DFT results

At the DFT-PBEsol level, Zr8Cr (#139) shows a lowest optical phonon at the zone centre (negative if imaginary) of -40.65 cm⁻¹. According to WC, V5Mo (P-3m1) has a volume of 13 Å³ per atom. At the revPBE0 level, C4H24Cl2N8NiO8S4 (#2) shows a calculated band gap of 5.8 eV. At the HSE06+D3(BJ) level, C2F6Hg2O6S2 (#2) (P = 3 GPa) shows a lowest optical phonon at the zone centre (negative if imaginary) of 40.07 cm⁻¹.